{"compound": "C15H12N4O", "space_group": "P-1, No. 2", "method": "r2SCAN+rVV10", "volume [Å³/atom]": 9.0}